Simulation summary

Calculations on a Ge substitutional on Co (Ge_Co) in Sn2Co (I4/mcm) (1 in 8) with vdW-DF2 (remark: doubtful: it includes the strain energy of another functional's geometry) yield an energy of substitution of 0.7 eV.
Calculations on Sb substituting for Zn in CdZnSeTe (I212121) (1 in 8) with PET-OMat-S (machine-learned potential) yield an energy of substitution of 2.1 eV.
With rMS-RPBEl, we obtain for a La substitutional on Ra (La_Ra) in RaAs3 (C2/m) (1 in 8) (remark: doubtful: it includes the strain energy of another functional's geometry) an energy of substitution of -0.1 eV.
With LDA, we obtain for a Mo substitutional on Ta (Mo_Ta) (site 1 of 2) in 6R-TaS2 (R3m) (1 in 8) (remark: doubtful: it includes the strain energy of another functional's geometry) an energy of substitution of 1.3 eV.